| Formula | Symmetry | Method | Volumetric mass density [g/cm^3] | E$_{compound}$ − E$_{competing}$ phases [meV per atom] | E$_{coh}$ [eV atom⁻¹] | observed |
|---|---|---|---|---|---|---|
| BBe$_{2}$HO$_{4}$ | P2$_{1}$, No. 4 | r2SCAN+rVV10 | 2.40 | 16 | 6.03 | BBe2HO4 (hambergite, Pbca): density 2.35 g/cm³ (298 K) |